We ran rev-vdW-DF2 + harmonic transition-state theory on inward migration of O at the ScSi(010) surface with Sc termination (axes c < a < b, 1.7 O atoms/nm², from its most stable site up to 2.15 Å deep to that 2.15 to 4.3 Å deep) (remark: not checked against measurements; run without spin, though it may be magnetic) and found that its rate constant at 200 °C expressed as log₁₀(k/s⁻¹) is 9.3, its rate constant at 300 °C expressed as log₁₀(k/s⁻¹) is 10.0 and its rate constant at 400 °C expressed as log₁₀(k/s⁻¹) is 10.4. We ran rev-vdW-DF2//r²SCAN+rVV10 on HNMe2 adsorbed on amorphous Si3N4 with 4.3 F and 4.3 NH per nm² (non-dissociative adsorption, θ = 0.86 nm⁻²) (remark: not checked against measurements; one small patch, and a learned potential made the glass; the surface is metastable, as it has a lower form) and found that its adsorption energy, defined as E(adsorbate/surface) − E(surface) − E(free adsorbate) is -1.02 eV. When an In atom (bonded to 5 O and 1 H; to 6 O without the defect; 1.98 Å from the defect) at interstitial H (charge -1; as H on metal; nearest metals In at 1.9 Å, In at 2.0 Å, In at 2.6 Å, In at 3.2 Å and In at 3.5 Å) in amorphous oxide of In and Zn in the atomic ratio 1:1 is calculated with HSE06 on r²SCAN geometries (remark: such values missed their lab check, which had only other elements; a learned potential made the glass; usually not the lowest form at this charge), the ¹¹⁵In C_Q is 248 MHz. We ran GGA-PBEsol on Ru (Fm-3m) (fully relaxed (111)[1-10] shear deformation) and found that its true (Cauchy) shear stress when sheared by 1.4% is 2.17 GPa, its true (Cauchy) shear stress when sheared by 3.5% is 5.44 GPa and its true (Cauchy) shear stress when sheared by 7% is 11.3 GPa. We ran binary-encounter-Bethe (BEB) theory on G0W0 levels//ωB97X-D3(BJ) on gaseous Bi(SiH3)2 (name: bis(silyl)bismuth) (remark: not checked against measurements) and found that its electron impact energy at maximum σ_ion is 52 eV. When gaseous HfCl3(OSiH3) (name: trichloro(siloxo)hafnium) is calculated with G0W0@ωB97X-D3(BJ)//ωB97X-D3(BJ) (remark: not checked against measurements), the IE of occupied level 1, numbered from the top with degenerate levels merged is 11.9 eV, the IE of occupied level 2, numbered from the top with degenerate levels merged is 12.0 eV, the IE of occupied level 3, numbered from the top with degenerate levels merged is 12.5 eV, the IE of occupied level 4, numbered from the top with degenerate levels merged is 12.8 eV, the IE of occupied level 5, numbered from the top with degenerate levels merged is 13.3 eV and the IE of occupied level 6, numbered from the top with degenerate levels merged is 13.8 eV. We ran HSE on (N_O + F) near the a-SiO2/a-InGaZnO4 interface (model 2) (distance from interface 1 into the amorphous InGaZnO4: 1.5 Å) (remark: one site in one model; includes a wider rearrangement of the stack; an unsure charge correction; its depth differs with its charge; not checked against measurements) and found that its binding energy (positive if bound) relative to interstitial F 7.0 Å into the amorphous InGaZnO4, Fermi level at the VBM of amorphous InGaZnO4 is 0.66 eV and its Eb (positive if bound) vs. interstitial F 7.0 Å into amorphous InGaZnO4, EF at mid-gap of amorphous InGaZnO4 is 0.66 eV. We ran r²SCAN on the bismuth–silicon complex (Bi_Si–Si_i) in diamond cubic Si (Fd-3m) (lowest-energy configuration for each charge state) and found that its acceptor ionization energy (-/0) is 0.61 eV, its pressure coefficient of ε(0/-1) − EV is -14 meV/GPa and its ∂(E_CBM − ε(0/-1))/∂P is -4 meV/GPa. We ran optB86b-vdW on monolayer ZrS2 on a polar monolayer of α-In2Se3-type Al2Se3 (1×1 on 1×1 cells, the polar layer strained to fit, the polar layer's dipole towards ZrS2, which lies on its fourfold side) (remark: not checked against measurements; rough, as the gap is nearly or fully closed) and found that its electrostatic potential difference (top vacuum minus bottom vacuum) is 0.860 V. We ran r²SCAN+rVV10//rev-vdW-DF2 on isomerization of the cyclic adsorbate cyclo[CCCHCHCH]* to ring-opened CCHCHCHC* on Ir(100) (remark: not checked against measurements) and found that its reaction energy with each species adsorbed separately is -0.50 eV. We ran r²SCAN+rVV10 on the reaction Hf-O + H2S → Hf-SH + H-O of one molecule with one Hf-O bond in HfSiO4 (amorphous) (for one representative 2.06 Å Hf–O bond, attacked Hf coordinated by 6 O, leaving O by 3 Hf, at 111° and 115° to the breaking bond) (remark: this method missed its lab check on reaction energies; a learned potential made the glass; other bonds change too; the search is unsure in glasses with a metal; the attacked bond doesn't fully break) and found that its ΔGr (T = 25 °C, pi = 1 bar for every gas) is 1.59 eV, its ΔGr (T = 400 °C, pi = 1 bar for every gas) is 2.25 eV and its ΔGr (T = 900 °C, pi = 1 bar for every gas) is 3.09 eV. When the reaction O-H* + Nb(OEt)5 → O-Nb(OEt)4* + EtOH (first ligand exchange) on hydroxylated α-Al2O3(0001), with 15.3 bridging OH per nm² (simulation cell of area 1.37 nm²) is calculated with HSE06-D3(BJ)//r²SCAN+rVV10, the calculated initial band gap Eg of the thin slab with its surface states is 5.60 eV, the vacuum-referenced highest occupied level of the unreacted slab is -6.36 eV, the slab ε_LUMO referenced to the vacuum level (before reaction) is -0.76 eV, the calculated thin-slab band gap including surface states at the transition state is 4.83 eV, the calculated thin-slab band gap including surface states after the reaction and removal of any gaseous product is 4.74 eV and the position of the slab's highest filled level on the vacuum scale following the reaction and release of any volatile product is -5.84 eV. When silicon substituting for lanthanum in hexagonal La2O3 (charge 0, spin 1/2, about Cs symmetry, nucleus: Si with 4 O at 1.65 to 1.68 Å, part of the defect, 3.95 Å from the atom with the most spin) is calculated with HSE (remark: this charge is never the stable one; probably depends on the cell's size; the isotropic part lacks core polarization), the ²⁹Si HFC Axx (principal value of smallest magnitude) is -16.2 MHz, the median-magnitude eigenvalue of A(²⁹Si) is -16.5 MHz and the ²⁹Si A-tensor eigenvalue of greatest magnitude is -17.4 MHz. When the reaction Si-C + H2 → Si-H + H-C of one molecule with one Si-C bond in amorphous Si46N32C26H28 (SiCN:H, [H] = 21 at.%) (one representative site, d(Si–C) = 1.9 Å, attacked Si bound to 3 N + 1 C, leaving C to 1 H + 3 Si, ∠Si–C–X = 87°, 123°, 136°) is calculated with transition-state theory on r²SCAN+rVV10 (remark: not checked against measurements; the glass is a bond-switching model; other bonds change too; this glass's gap and easiest reactions may be those of defects; no tunnelling or back reaction), the log10 of the reaction rate constant k in s⁻¹ at 400 °C, starting from the molecular precursor state beside the bond is -9.3, the lg r at 400 °C (reaction frequency r per bond in s⁻¹, gas uptake equilibrated at 1 bar) is -16.1, the log10 of the reaction rate constant k in s⁻¹ at 900 °C, starting from the molecular precursor state beside the bond is -0.5 and the lg r at 900 °C (reaction frequency r per bond in s⁻¹, gas uptake equilibrated at 1 bar) is -6.5. When polar orthorhombic (Pca21) Hf0.5Zr0.5O2 with Tb on 6.25% of the cation sites and compensating vacancies on 1.56% of the O sites (stress-free, one quasi-random Hf15Zr15Tb2O63 cell) is calculated with r²SCAN (remark: not checked against measurements), the a-axis lattice constant is 5.283 Å, the b-axis lattice constant is 5.069 Å and the lattice constant c is 5.109 Å. We ran r²SCAN+rVV10 on one Nb atom on free-standing monolayer 1H-WSe2 with a vacancy of one W and three of its Se neighbours (cut from the upper face) (remark: not checked against measurements; the atom falls into the opening, which then holds it; leaving the opening costs more) and found that its penetration barrier from above, relative to the landing site is 0.00 eV and its activation energy for passing through the sheet from below, starting from the landing site is 0.00 eV. We ran GGA-PBEsol on Mg at the coincidence-site-lattice interface Rh(111)/bcc Ta(110) (areal solute density 1/0.75 nm⁻², commensurate 6:5 surface cells, θ = 19.5°, ε(Ta) = -0.4%, -2.4%) (remark: the same calculation in r2SCAN missed its lab check; an idealized interface, with no sites tried inside the Ta; the conductor would break within itself first) and found that its change in Griffith work of interfacial separation per solute atom (Rice-Wang, negative if embrittling), solute on the rhodium fracture surface is -0.64 eV. When diffusion of the interstitial O along the coincidence interface of Pnma NiSi(010) with two sheets of graphene (matched at 4:21 surface cells, rotated by 12.6°, graphene strained by 2.4% and 1%) is calculated with rev-vdW-DF2 (remark: the same calculation in r2SCAN missed its lab check; an idealized interface), the migration barrier Em, [100] direction is 1.77 eV and the migration barrier Em, [00-1] direction is 1.77 eV. We ran PBEsol on rescaled r²SCAN geometries on cleavage along the (110) plane of CuPd (Pm-3m) (separated between two adjacent mixed Cu–Pd layers, originally 2.11 Å apart) (remark: not checked against measurements) and found that its Griffith work of fracture after relaxation in a 1×1 in-plane cell (both fracture surfaces together) is 3.52 J m-2, its unrelaxed cleavage energy (total for both faces) is 3.52 J m-2 and its ideal cleavage strength (rigid separation, estimated at the opening where the r2SCAN stress peaks) is 25.8 GPa. When the P-4m2 phase of GaAlAs2 with beryllium substituted for 6.25% of its gallium atoms (6.8×10²⁰ dopants per cm³) (neutral dopants arranged periodically in an ordered alloy, cell fixed to the undoped r2SCAN cell) is calculated with r²SCAN (remark: not checked against measurements), the direction-averaged linear strain of the lattice at zero stress is -0.264 %, the stress-free strain along c is -0.218 %, the basal-plane strain upon cell relaxation is -0.287 %, the Δa/a per unit doping concentration is -3.86 Å^3 and the calculated energy gap change attributable purely to doping-induced lattice strain is 0.024 eV. We ran LC-ωPBE-D3(BJ)/SMD//B3LYP-D4 on the wet-etch reaction in which liquid water breaks the Si-Si bond of silicon modeled as a Si(OH)3-Si(SiH3)3 cluster (in neat water with 3 additional explicit waters, associative route) (remark: this method missed its lab check) and found that its activation free energy at 25 °C (largest rise from the reactants or any earlier minimum) is 83.2 kJ/mol and its per-bond log10 TST rate (rate in s⁻¹) in water alone at T = 25 °C is -1.8. When the ligand transfer F* + Zn(C2H5)2 → C2H5* + ZnF(C2H5), which hands C2H5 to a top Li atom (originally bonded to 5 F) on LiF(100) surface (cell area 1.18 nm²) is calculated with r²SCAN+rVV10 (remark: this method missed its lab check on barriers; no saddle was found), the activation energy from the adsorbed state is 3.05 eV. We ran r²SCAN+rVV10 on interstitial oxygen close to the interface of a-HfO2 on 1L MoS2 (a-HfO2 side, 5.5 Å from interface 1, nearest neighbors 1 Hf and 1 O (q = +1), 3 Hf (q = -2)) (remark: one site in one model; one charge is only metastable; the glass itself may hold the carrier; the same calculation in HSE06 missed its lab check) and found that its ε(+1/0) − E_VBM (monolayer MoS2) is -0.23 eV. We ran PBEsol on r²SCAN geometries on vacancy-mediated migration of hafnium in TiSi2 (Cmcm) (substituting for Ti, with an Ti vacancy partner, cell setting a < c < b) (remark: not checked against measurements) and found that its solute–vacancy binding energy (positive = attractive) is 0.05 eV. When rupture of the Ga–N bond of Ga(OH)2(H2O)-NHGa(OH)2(H2O) (a molecular model of GaN) on attack by acetic acid in water (1 M etchant, 3 more waters treated explicitly, bond from the metal to the incoming group forms first) is calculated with ωB97M-V/C-PCM//B3LYP-D4 (remark: this method missed its lab check; includes the metal's uptake of water; the metal may hold too few waters; forms with a further bridge, which can be much lower, were left out), the Gibbs free energy of the reactant complex relative to the separated reactants at 25 °C is -1.3 kJ/mol and the ΔG of the intermediate vs. separated reactants (bond intact, new ligand other than H2O on the metal, 25 °C) is -28.0 kJ/mol. When C on O's site next to Ti on Hf's site in HfZrO4 (Pc) (polar orthorhombic phase, Hf and Zr in alternate (001) planes, charge -2, on the O site with 2 Hf at 2.12 to 2.24 Å and 2 Zr at 2.15 to 2.26 Å, atom: C with 1 Ti at 1.88 Å, 2 Zr at 2.16 to 2.21 Å and 1 Hf at 2.21 Å, part of the defect) is calculated with r²SCAN, the net Bader charge on C in the ground state is -1.60 e. When a single Os adatom on bare RuAl(110) is calculated with rev-vdW-DF2 (remark: the same calculation in r2SCAN+rVV10 missed its lab check on metal adatoms), the energy change on adsorbing an isolated atom on the surface (negative if bound) is -6.486 eV. We ran rev-vdW-DF2 on Mg substituting for Al at the coincidence interface of Al-terminated θ-CuAl2(001) with two sheets of graphene (1.08 nm² per solute atom, 3:20 coincidence of surface unit cells, 15° in-plane rotation, strain in graphene of 3.5% and -0.4%) (remark: not checked against measurements; an idealized interface, with no sites tried inside the graphene) and found that its lowest segregation energy, referenced to a substitutional site in bulk CuAl2 (negative values favour segregation) is -0.35 eV. We ran HSE on the aluminum–oxygen complex (Al_Si–O_N) in sinoite (Si2N2O) (lowest-energy configuration for each charge state) (remark: the supercell may bias an open shell's anisotropy; not checked against measurements) and found that its ΔE_form at ε_vol = -1.5% (hydrostatic), q = +1, EF at VBM is 12 meV, its ΔE_form at ε_vol = +1.5% (hydrostatic), q = +1, EF at VBM is -28 meV, its change in defect formation energy at -2% biaxial strain in the (001) plane for charge state +1, with the Fermi level at the VBM is -35 meV, its ΔEf (q = +1, EF = E_VBM) at -1% strain under uniaxial stress along [100] is 19 meV and its ΔEf (q = +1, EF = E_VBM) at +1% strain under uniaxial stress along [100] is -27 meV. When the Σ9 (771)/(-5-57)[1-10] asymmetric tilt grain boundary in rock-salt MgO is calculated with r²SCAN, the largest interstitial void radius, measured to the nearest nucleus is 2.36 Å. We ran ωB97M-V/C-PCM//B3LYP-D4 on Si(OH)2F–OSiH3 + H2O (aqueous Si–O cleavage, SiO2 cluster model) (in neat water with 4 additional explicit waters, associative route) (remark: this method missed its lab check) and found that its Gibbs free energy of the reactant complex relative to the separated reactants at 25 °C is 10.6 kJ/mol, its ΔG‡(TS1) vs. separated reactants (Si–O formation, 25 °C) is 45.7 kJ/mol, its Gibbs free energy at 25 °C of adduct intermediate Int1 referenced to the infinitely separated reactants is 37.2 kJ/mol, its relative free energy at 25 °C of the adduct formed as the second intermediate, with the sum of the isolated reactants set to zero is 58.1 kJ/mol, its ΔG(separated reactants → H-transfer TS3) at 25 °C is 63.0 kJ/mol and its Gibbs energy ΔG at 25 °C of the third intermediate (an adduct) referenced to infinitely separated reactants is 55.7 kJ/mol. We ran r²SCAN+rVV10 on iPrOH adsorbed on hydroxylated wurtzite ZnO(0001), with 5.6 bridging OH per nm² (non-dissociative adsorption, θ = 0.92 nm⁻²) (remark: the slab has an unscreened polarization field; at best metastable, as a reacted form is lower in r2SCAN+rVV10; a bond of the surface opens) and found that its minimum O-Zn distance between adsorbate O and surface Zn is 2.02 Å, its shortest H···acceptor distance in an O-H···O hydrogen bond from the adsorbate is 1.35 Å and its largest change in d(O–H) from the free to the adsorbed molecule is 0.139 Å.